## monoclinic Fe(SeO₃)F (100) surface (P2₁/c, No. 14), O-terminated, with FeO beneath, from the bulk band edges
hybrid DFT (HSE06) results
ionization potential: 8.46 eV

## Ga3Al2P3S3 (Pmm2), (010) surface, ending in GaP over GaP and GaP, from the bulk band edges
DFT (r2SCAN) results
ionization potential: 5.54 eV

## cubic Ba₂BiScO₆ (100) surface (Fm3̄m, No. 225), BiScO₄-terminated, with Ba₂O₂ beneath, from the bulk band edges
hybrid DFT (HSE06) results
ionization potential: 6.47 eV

## clinopyroxene magnesium metagermanate (110) surface, O-terminated, with Mg beneath, from the bulk band edges
hybrid DFT (HSE06) results
ionization potential: 8.18 eV

## monoclinic Sr₃Si₄P₆ (011) surface (P2₁/m, No. 11), Sr-terminated, with Sr and SiP₂ beneath, from the bulk band edges
hybrid DFT (HSE06) results
ionization potential: 4.15 eV

## cubic iron diselenide (100) surface (Pa3̄, No. 205), Se-terminated, with Fe beneath, from the bulk band edges
hybrid DFT (HSE06) results
ionization potential: 6.01 eV

## orthorhombic barium dititanate (010) surface (Pnma, No. 62), BaTi₂O₅-terminated, with BaTi₂O₅ beneath, from the bulk band edges
DFT (r2SCAN) results
ionization potential: 5.87 eV

## trigonal BaCa₂Se₃ (101̄2) surface (P3̄m1, No. 164), BaCa₂Se₃-terminated, with BaCa₂Se₃ beneath, from the bulk band edges
hybrid DFT (HSE06) results
ionization potential: 4.94 eV